Simulation summary

Crystal	System	Functional	Result
wz-AlN with a cation-site Sc concentration of 41.7%	ε = +3% (biaxial), (0001) film, Al<sub>28</sub>Sc<sub>20</sub>N<sub>48</sub> SQS supercell, collective wurtzite-to-wurtzite inversion via the layered-hexagonal geometry	r²SCAN	spontaneous polarization P<sub>s</sub> (half the switched charge along c) 74.6 μC cm⁻²
w-Al<sub>0.83</sub>Sc<sub>0.17</sub>N with mutually compensating cation and nitrogen vacancies (4.17% and 4.17% of the respective sublattices)	zero stress, single Al<sub>38</sub>Sc<sub>8</sub>N<sub>46</sub> SQS, homogeneous polarization switching via the nonpolar h-BN-like phase	GGA-PBEsol	spontaneous polarization P<sub>s</sub> (half the switched charge along c) 101.7 μC cm⁻²
wz-Al<sub>0.75</sub>Sc<sub>0.25</sub>N with a cation-site B concentration of 8.33%	ε = +3% (biaxial), (0001) film, Al<sub>32</sub>Sc<sub>12</sub>B<sub>4</sub>N<sub>48</sub> SQS supercell, collective wurtzite-to-wurtzite inversion via the layered-hexagonal geometry	r²SCAN	spontaneous polarization P<sub>s</sub> (half the switched charge along c) 105.7 μC cm⁻²
wz-Al<sub>0.67</sub>Sc<sub>0.33</sub>N with a cation-site Y concentration of 8.33%	ε = -1% (biaxial), (0001) film, Al<sub>28</sub>Sc<sub>16</sub>Y<sub>4</sub>N<sub>48</sub> SQS supercell, collective wurtzite-to-wurtzite inversion via the layered-hexagonal geometry	LDA	spontaneous polarization P<sub>s</sub> (half the switched charge along c) 106.6 μC cm⁻²
wz-GaN with a cation-site Y concentration of 8.33%	ε = +1% (biaxial), (0001) film, Ga<sub>44</sub>Y<sub>4</sub>N<sub>48</sub> SQS supercell, collective wurtzite-to-wurtzite inversion via the layered-hexagonal geometry	r²SCAN	spontaneous polarization P<sub>s</sub> (half the switched charge along c) 122.5 μC cm⁻²
wurtzite GaN with 18.8% Zn on the cation sublattice compensated by V_N on 6.25% of N sites	zero stress, single Ga<sub>39</sub>Zn<sub>9</sub>N<sub>45</sub> SQS, homogeneous polarization switching via the nonpolar h-BN-like phase	r²SCAN+rVV10	spontaneous polarization P<sub>s</sub> (half the switched charge along c) 119.6 μC cm⁻²; anion switching displacement relative to the cations (mean) 1.255 angstrom; effective charge per anion over the polarisation reversal path -2.95 e
wz-AlN with a cation-site Ga concentration of 50%	zero stress, single Al<sub>24</sub>Ga<sub>24</sub>N<sub>48</sub> SQS, homogeneous polarization switching via the nonpolar h-BN-like phase	GGA-PBEsol	spontaneous polarization P<sub>s</sub> (half the switched charge along c) 134.9 μC cm⁻²
wz-GaN with a cation-site Sc concentration of 4.17%	zero stress, single Ga<sub>46</sub>Sc<sub>2</sub>N<sub>48</sub> SQS, homogeneous polarization switching via the nonpolar h-BN-like phase	LDA	spontaneous polarization P<sub>s</sub> (half the switched charge along c) 134.8 μC cm⁻²
wurtzite GaN with Sc on 50% of the cation sites	(0001) film at +1% biaxial strain, one quasi-random Ga24Sc24N48 cell, uniform polarization reversal through the layered hexagonal structure	r²SCAN	spontaneous polarization P<sub>s</sub> (half the switched charge along c) 94.9 μC cm⁻²
wz-Al<sub>0.75</sub>Sc<sub>0.25</sub>N with a cation-site Ga concentration of 16.7%	ε = -2% (biaxial), (0001) film, Al<sub>28</sub>Sc<sub>12</sub>Ga<sub>8</sub>N<sub>48</sub> SQS supercell, collective wurtzite-to-wurtzite inversion via the layered-hexagonal geometry	GGA-PBEsol	spontaneous polarization P<sub>s</sub> (half the switched charge along c) 129.7 μC cm⁻²
wz-GaN with a cation-site Sc concentration of 16.7%	ε = +3% (biaxial), (0001) film, Ga<sub>40</sub>Sc<sub>8</sub>N<sub>48</sub> SQS supercell, collective wurtzite-to-wurtzite inversion via the layered-hexagonal geometry	r²SCAN+rVV10	spontaneous polarization P<sub>s</sub> (half the switched charge along c) 113.2 μC cm⁻²; anion switching displacement relative to the cations (mean) 1.108 angstrom; effective charge per anion over the polarisation reversal path -3.11 e
wz-Al<sub>0.67</sub>Sc<sub>0.33</sub>N with a cation-site B concentration of 8.33%	ε = -3% (biaxial), (0001) film, Al<sub>28</sub>Sc<sub>16</sub>B<sub>4</sub>N<sub>48</sub> SQS supercell, collective wurtzite-to-wurtzite inversion via the layered-hexagonal geometry	LDA	spontaneous polarization P<sub>s</sub> (half the switched charge along c) 118.1 μC cm⁻²